DFT results

HSE06 gives InCd3La6 (Pmm2, #25) a formation energy of -0.33 eV/atom. PET-MAD-S 1.6 (machine-learned potential) gives Sr4Li3AgAs4 (Imm2) a formation energy of -1.15 eV/atom. HSE06 predicts that Sn2Al3RhY3 (P-62m, #189) has a formation energy of -0.91 eV/atom. rVV10 predicts that LuScTe3 (Cmc2_1, #36) has a formation energy of -1.18 eV/atom. LDA gives HfGe (P6_3/mmc, #194) a formation energy of -0.68 eV/atom. MACE-MPA-0 (machine-learned potential) gives Ti6BP2 (P-62m, #189) a formation energy of -0.92 eV/atom. r2SCAN predicts that BaSrCa2O4 (Cmmm) has a formation energy of -2.91 eV/atom. r2SCAN predicts that BeZnSeTe (R3m) has a formation energy of -0.60 eV/atom. r2SCAN predicts that ordered Cd0.75Zn0.25Se (P3m1, #156) has a formation energy of -0.76 eV/atom. optB88-vdW predicts that Al2Zn2MgO6 (R3m, #160) has a formation energy of -2.72 eV/atom. HSE06 predicts that VTa2N3 (Cm, #8) has a formation energy of -1.27 eV/atom. When NaAlH4 (I41/a) is measured, the formation enthalpy is -27 kcal/mol (298 K). r2SCAN predicts that NaAlH4 (sodium aluminium hydride) (Cmcm, #63) has a formation energy of -0.19 eV/atom.